First-principles data

ordered Sn0.2Ge0.4Si0.4 [No. 2], aluminum atom occupying a tin lattice site (AlSn), 1 out of 6 / WC (remark: doubtful: it includes the strain energy of another functional's geometry) / substitution energy E_sub: 0.08 eV
ordered In0.75Ga0.25N [No. 156], oxygen atom occupying a nitrogen lattice site (ON) (site 2 of 4), 1 out of 16 / DFT-r2SCAN / substitution energy E_sub: -2.26 eV
Ba2AgCu [Pmc21], La substituting for Ba (next to 4 Ag and 3 Cu), 1 in 16 / r2SCAN+SOC (remark: doubtful: it includes the strain energy of another functional's geometry) / substitution energy E_sub: 0.21 eV
FrNa2Cu3P2 [No. 166], barium atom occupying a francium lattice site (BaFr), 1 out of 4 / DFT-r2SCAN / substitution energy E_sub: -0.46 eV
bismuth oxyselenide [No. 139], sulfur atom occupying a selenium lattice site (SSe), 1 out of 5 / optB88-vdW (remark: doubtful: it includes the strain energy of another functional's geometry) / substitution energy E_sub: -0.16 eV
alpha-cadmium diphosphide, tungsten atom occupying a cadmium lattice site (WCd), 1 out of 8 / DFT (LDA) (remark: doubtful: it includes the strain energy of another functional's geometry) / substitution energy E_sub: 2.51 eV
Al2SiO5 [No. 58], lead atom occupying an aluminum lattice site (PbAl) (5-fold site), 1 out of 8 / MACE-MPA-0 (machine-learned potential) / substitution energy E_sub: 7.44 eV
Ag2GeSbS4 [Pmn21], Se substituting for S (site 2 of 3), 1 in 16 / DFT-r2SCAN (remark: doubtful: the cells may differ in a second way, such as a distortion that only some of them made, so their differences needn't come from the stated change) / substitution energy E_sub: -0.16 eV
Ca2Pd6Si [No. 166], tin atom occupying a silicon lattice site (SnSi), 1 out of 4 / DFT-PBEsol / substitution energy E_sub: 1.63 eV
ZrNbAlC [No. 164], tin atom occupying an aluminum lattice site (SnAl), 1 out of 8 / TM (remark: doubtful: it includes the strain energy of another functional's geometry) / substitution energy E_sub: -0.74 eV
Sc4AgZn [No. 123], cadmium atom occupying a zinc lattice site (CdZn), 1 out of 4 / GAM / substitution energy E_sub: 0.32 eV
Ba3In5 [No. 194], zinc atom occupying an indium lattice site (ZnIn) (3-fold site), 1 out of 20 / DFT-PBEsol / substitution energy E_sub: 0.61 eV
Cs2RbInI4 [No. 10], tellurium atom occupying an iodine lattice site (TeI) (next to 3 Cs, 1 In and 2 Rb), 1 out of 16 / r2SCAN+rVV10 (remark: doubtful: it includes the strain energy of another functional's geometry) / substitution energy E_sub: 2.18 eV
B4 magnesium selenide, antimony atom occupying a magnesium lattice site (SbMg), 1 out of 24 / AM05 (remark: doubtful: it includes the strain energy of another functional's geometry) / substitution energy E_sub: 3.83 eV
NbRuCu [No. 107], tantalum atom occupying a niobium lattice site (TaNb), 1 out of 9 / DFT-HSE06 / substitution energy E_sub: -0.25 eV
CaSb2 [Fddd], As substituting for Sb (next to 4 Ca and 8 Sb), 1 in 16 / rev-vdW-DF2 (remark: doubtful: it includes the strain energy of another functional's geometry) / substitution energy E_sub: 0.06 eV
B3 lithium chloride, zinc atom occupying a lithium lattice site (ZnLi), 1 out of 27 / DFT-HSE06 (remark: doubtful: it includes the strain energy of another functional's geometry) / substitution energy E_sub: 3.82 eV
trigonal GeSb4Te7, Lu dopant on a Sb site (site 1 of 2), 1 in 12 / r2SCAN+rVV10 (remark: doubtful) / substitution energy E_sub: -3.29 eV
Zr3AlC2 MAX phase, zinc atom occupying an aluminum lattice site (ZnAl), 1 out of 6 / N12 (remark: doubtful: it includes the strain energy of another functional's geometry) / substitution energy E_sub: 0.91 eV
Ba2Ir3AgSn4 [No. 21], lead atom occupying a tin lattice site (PbSn) (site 1 of 3), 1 out of 12 / OFR2 (remark: doubtful: it includes the strain energy of another functional's geometry) / substitution energy E_sub: 0.72 eV
WAl12 [No. 204], titanium atom occupying a tungsten lattice site (TiW), 1 out of 4 / optB88-vdW (remark: doubtful: it includes the strain energy of another functional's geometry) / substitution energy E_sub: 0.22 eV
TaCuZn2 [No. 99], mercury atom occupying a zinc lattice site (HgZn) (next to 4 Ta and 8 Zn), 1 out of 16 / DFT-PBEsol / substitution energy E_sub: 0.55 eV
AuCu2SbS4 [No. 121], nickel atom occupying a gold lattice site (NiAu), 1 out of 4 / MS-PBEl (remark: doubtful: it includes the strain energy of another functional's geometry) / substitution energy E_sub: -0.67 eV
Hg2Zn3Se4Te [Cm], Cd substituting for Hg (site 2 of 2), 1 in 6 / r2SCAN+SOC (remark: doubtful: it includes the strain energy of another functional's geometry) / substitution energy E_sub: -0.96 eV